{"formula": "interstitial C at the (101) twin boundary in MnP-type NiSi", "case": "0.99 solute atoms per nm²", "xc": "r²SCAN", "remark": "not checked against measurements; a lower structure may exist", "segregation energy from the same sort of site in bulk NiSi (negative if bound) (most stable site) [eV]": -1.35}